First-principles data

1. monoclinic zirconia (space group P21/c), ruthenium substituting for zirconium, charge +1, spin 3/2, about C1 symmetry, nucleus: Zr with 7 O at 2.05 to 2.33 Å, 3.37 Å from the atom with the most spin: DD-PBE0 on HSE06 geometries (remark: hardly checked against measurements for such a metal; the isotropic part is numerically unsure by about 3 MHz; the isotropic part lacks core polarization) isotropic ⁹¹Zr HFCC -4.72 MHz